DFT results

Crystal, Symmetry, Functional, Result
NiAg3, I4/mmm, HISS, density of states within about 0.2 eV of the Fermi level 0.267 states/eV per atom; mean Fermi velocity 10.85 10⁵ m/s
MoPt3Cu2, #123, hybrid DFT (HSE06), density of states within about 0.2 eV of the Fermi level 0.468 states/eV per atom